First-principles data

| compound | symmetry | system | theory | remark | result |
|---|---|---|---|---|---|
| Y₂HgSe₄ | P3m1 | at 1.5 GPa | r2SCAN meta-GGA | - | calculated minimum vertical band gap 0.305 eV |
| ordered Ge₀.₁Si₀.₉ | I4̄ | same cell size and shape as SnSi₉ | DFT (PBE) | - | mean nearest-neighbor separation 2.408 angstrom; average Ge-site bond length (4 nearest neighbors) 2.457 angstrom |
| LiZrPt₂ | Fm3̄m | at 4 GPa | PET-OMAD-S (machine-learned potential) | without LO-TO splitting | highest optical phonon frequency at Γ 391 1/cm |
| NiCl₂ | - | sheet | r2SCAN meta-GGA | - | highest spin magnetic moment among all atomic sites 1.596 μ_B |
| BiRuFe₂O₆ | R3 | - | HSE03 | - | magnetization M 0.1 μB/atom |
| Ba2ZrTiO6 | Amm2 | +3.38% shear strain between [010] and [100] | PBE+U | doubtful | harmonic average of the effective mass of holes over crystal directions 1.208 mₑ |
| Ta₂Nb₃MoC₆ | P3m1 | (112̄0) plane strained biaxially by -2% | DFT (PBEsol) | - | average volume per atom 11 A^3/atom |
| ordered AlTe₀.₂₅Se₀.₅S₀.₂₅ | P3m1 | +0.75% shear, axes [11̄00] and [0001] | PBE+D4 | - | strain-induced change in total energy 0.041 meV per atom; shearing stress (τ) 0.078 GPa |